Computed values

MoSeTe (space group P6̄m2)
functional: PBE+D3(BJ)
formation energy: -0.45 eV/atom